| formula | symmetry | system | method | theoretical widest DOS gap near the Fermi level E_F [eV] | theoretical HOMO-LUMO energy gap ΔE_HL [eV] |
|---|---|---|---|---|---|
| Ga6PAs5 | P31m, #157 | - | HSE06 | 1.675 | 1.675 |
| AlGa4CuTe8 | P-42m, #111 | - | CAM-B3LYP | 3.444 | 3.444 |
| AsTeS2 | P1, #1 | - | LDA | 0.615 | 0.615 |
| CdCN2 | R-3m | Tl substituting for Cd, 1 in 8 | PBEsol | 1.430 | 0.000 |
| Ba2LaTaO6 | R-3 | Re substituting for Ta, 1 in 4 | HLE17 | 1.689 | 0.000 |
| LiAgCl2 | P-4m2 | - | HSE06 | 4.066 | 4.066 |
| CdNa2Br4 | Cmmm, #65 | - | HSE06 | 4.371 | 4.371 |
| BiCaO3 | R3, #146 | Na-for-Ca substitution (site 2 of 2), doped with 25% sodium | DD-RSH-CAM | 1.618 | 0.000 |